First-principles data

At the HSE06 hybrid DFT level, Rb6BiAsS8 (P-43m) shows a ΔEf of -0.9 eV per atom.
At the PET-MAD-S 1.6 (machine-learned potential) level, InGa3AsSb3 (Cm) shows a ΔEf of 0.0 eV per atom.
At the SevenNet-0 (machine-learned potential) level, Ca5RhPd4 (P4/mmm) shows a ΔEf of -0.6 eV per atom.
At the DFT (PBEsol) level, Sn4S3Se3Te2 (Pm) (remark: doubtful: it includes the strain energy of another functional's geometry) shows a ΔEf of -0.2 eV per atom.